First-principles data

Calculations on orthorhombic yttrium tungstate [Pbcn] with DD-r2SCANH with spin-orbit coupling yield a calculated band gap of 8.40 eV. With r2SCAN+rVV10, we obtain for K8Sr8PbSn7HCl38F [P1] a calculated band gap of 3.38 eV.